Computed values

## [Co(P2O7)(H2O)4]²⁻(aq), octahedral, quartet, ligand bound by 2 phosphoryl O; ligand, in any protonation state: pyrophosphate
ωB97M-V/SMD//B3LYP-D4 with no outer waters results
Wiberg bond order from Co to the ligand's phosphoryl O: 0.20
smallest Co–O(water) Wiberg bond index (WBI): 0.14
greatest Co–Ow Wiberg index among the water ligands: 0.16

## [Co(HPO4)(H2O)5]⁺ dissolved in water, octahedral, singlet, ligand bound by 1 phosphoryl O, protonated at phosphoryl O; ligand, in any protonation state: phosphate
ωB97M-V/SMD//B3LYP-D4 with no outer waters results
Wiberg bond order from Co to the ligand's phosphoryl O: 0.49
smallest Co–O(water) Wiberg bond index (WBI): 0.29
greatest Co–Ow Wiberg index among the water ligands: 0.39

## [Co(H2PO4)(H2O)5]²⁺ dissolved in water, octahedral, singlet, ligand bound by 1 phosphoryl O, protonated at phosphoryl O ×2; ligand, in any protonation state: phosphate
ωB97M-V/SMD//B3LYP-D4 with no outer waters results
Wiberg bond order from Co to the ligand's phosphoryl O: 0.43
smallest Co–O(water) Wiberg bond index (WBI): 0.32
greatest Co–Ow Wiberg index among the water ligands: 0.38